According to r²SCAN+rVV10, initially clean ZrN(100) after adsorption of 19.1 S atoms per nm² (surface unit cell of 0.84 nm²) (remark: a rebuilt layer, which a real surface needn't reach; from a provisional projection; the slab may be too thin) has an initial-state average ICOHP of the back bonds to Zr left unbroken, for surface N that gains 1 added S neighbors of -3.24 eV and a back-bond strength as mean ICOHP after modification, intact N–Zr bonds of surface N bonded to 1 added S of -3.82 eV.
At the r²SCAN+rVV10 level, hydroxylated monoclinic ZrO2(001), with 7.5 bridging OH per nm², after adsorbing 0.9 HCl per nm² (1.07 nm² cell) (remark: from a provisional projection) shows an initial-state average ICOHP of the back bonds to Zr left unbroken, for surface O that gains 1 added H neighbors of -6.25 eV and a back-bond strength as mean ICOHP after modification, intact O–Zr bonds of surface O bonded to 1 added H of -3.36 eV.